Formula; Space group; Case; Method; Remark; Computed energy gap [eV]
ordered Sn0.125Ge0.125Si0.75; Pm; under uniaxial strain of +1.5% in the [010] direction; HSE06; doubtful: the step to a band edge, which was taken from another method's bands, may not hold here; 0.79